1. Ag5Zn2Ga2 (P-1): r2SCAN meta-GGA energy width ΔE of the hyperbolic window 0.00 eV, average interband contribution to Im(ε) in the 800–2500 nm range 55
2. SrMg2Au2Ga2 (R-3m): r2SCAN meta-GGA L* value 74, color coordinate a* 8, b* (CIELAB color) 5, C* value in CIELAB color space 9
3. Ni-Rh-Pt compound Ni<sub>6</sub>RhPt (P4/mmm): r2SCAN meta-GGA g(E<sub>F</sub>) 1.17 per eV per atom
4. indium aluminum oxide (InAlO<sub>3</sub>) (Pnma): r2SCAN meta-GGA bulk modulus B 220 GPa
5. Ca-La-Bi compound CaLa<sub>4</sub>Bi<sub>5</sub> (Immm): r2SCAN+rVV10 average interband contribution to Im(ε) in the 800–2500 nm range 13
6. Y-Cr-Fe compound YCr<sub>4</sub>Fe<sub>8</sub> (I4/mmm): r2SCAN meta-GGA yttrium site moment -0.30 Bohr magnetons, chromium site moment -0.59 Bohr magnetons
7. actinium magnesium hydride (AcMgH<sub>5</sub>) (Cmcm): r2SCAN+SOC magnitude of the valence-band spin splitting 0.00 meV, linear spin-splitting coefficient for holes 0.00 eV Å, conduction-band spin splitting Δ<sub>c</sub> 0.00 meV, spin-splitting parameter α of the conduction band 0.00 eV Å
8. Sr-Mg-Al compound Sr<sub>2</sub>Mg<sub>2</sub>Al<sub>15</sub> (R-3m): r2SCAN meta-GGA (remark: metallic, and in good metals electrons carry most of the heat) K/G 2.06, v<sub>l</sub> 6.16 km/s, transverse acoustic velocity 3.35 km/s, average speed of sound 3.73 km/s, θ<sub>Debye</sub> 414 K, lower limit of lattice thermal conductivity 0.99 W m-1 K-1
9. yttrium rhodium telluride (Y<sub>4</sub>RhTe<sub>3</sub>) (P2/c): r2SCAN+rVV10 4d orbital population per Y atom (occupied states) 2.0, centroid of the occupied Y 4d PDOS (E<sub>F</sub> = 0) -2.77 eV, 4d orbital population per Rh atom (occupied states) 8.4, centroid of the occupied Rh 4d PDOS (E<sub>F</sub> = 0) -2.65 eV, 5s orbital population per Te atom (occupied states) 1.7, centroid of the occupied Te 5s PDOS (E<sub>F</sub> = 0) -12.23 eV
10. Nb-Pt compound Nb<sub>5</sub>Pt<sub>3</sub> (Cmmm): r2SCAN meta-GGA optical absorption per unit volume of a small spherical particle in water between 400 and 700 nm 12 μm²/μm³, optical absorption per unit volume of a small spherical particle in water between 700 and 1350 nm 3.2 μm²/μm³
11. Y-Ti-Ru compound YTi<sub>2</sub>Ru<sub>3</sub> (P4/mmm), 99Ru Mössbauer spectroscopy: r2SCAN meta-GGA average Mössbauer isomer shift (IS) referenced to ruthenium metal -0.03 mm/s
12. scandium iridium gold carbide (Sc<sub>2</sub>IrAuC) (P4/mmm): r2SCAN meta-GGA computed VBM–CBM gap 0.00 eV